DFT results

Q: What does r²SCAN give for an O atom (bonded to 4 Zn at 1.92 to 2.17 Å) in amorphous In-Zn oxide (In:Zn = 1:5) (defect-free, quenched sample 4) (remark: such values missed their lab check; a learned potential made the glass)?
A: The ¹⁷O NMR quadrupolar coupling parameter C_Q is 1.03 MHz and the quadrupolar asymmetry parameter ηQ is 0.41.